BiAsSeTe2 in R-3m
functional: HSE06
theoretical smallest direct gap: 0.587 eV
hole mass (harmonic mean over directions): 0.230 m_e

InGa2N3 in P3m1
functional: GLLB-SC
theoretical smallest direct gap: 1.210 eV

Ca2CdZnSe4 in Amm2
functional: PBEsol
theoretical smallest direct gap: 1.596 eV

ordered CuGa0.5Al0.5O2 in P-6m2
functional: r²SCAN+D4
theoretical smallest direct gap: 2.568 eV

ordered InP0.25As0.5Sb0.25 in P-4m2
functional: HISS
theoretical smallest direct gap: 0.754 eV
hole mass (harmonic mean over directions): 0.116 m_e

ordered AlP0.5As0.25Sb0.25 in R3m, at 8 GPa
functional: HSE06
theoretical smallest direct gap: 1.552 eV

La2YLuO6 in P2_1/c
functional: HSE06
theoretical smallest direct gap: 6.432 eV

Al2B3N5 in Imm2, +1% biaxial strain in the (001) plane
functional: GLLB-SC
theoretical smallest direct gap: 5.498 eV

GaAlNP in P3m1
functional: B3PW91
theoretical smallest direct gap: 0.448 eV

Rb3AuBr2 in I4/mmm, on the lattice of Rb3AuI2
functional: PBEsol
theoretical smallest direct gap: 2.985 eV

B2NP in P3m1
functional: HSE06
theoretical smallest direct gap: 1.919 eV

Cs2TlCl3 in Immm
functional: SCAN0
theoretical smallest direct gap: 6.068 eV